Computed values

compound  case  functional  remark  avg. initial-state N 1s CLS vs. mean BE in the GaN interior [eV]  lowest initial-state contribution to the nitrogen 1s chemical shift from the mean peak position inside the GaN [eV]  max. initial-state N 1s CLS (vs. GaN-interior average) [eV]
Si3N4/GaN (polar faces)  model's 60 N atoms bonded to four Ga in the GaN in a stack  PBEsol on HSE06 geometries  atoms' shifts narrowly missed their lab check; one small model of the interface  0.00  -0.25  0.34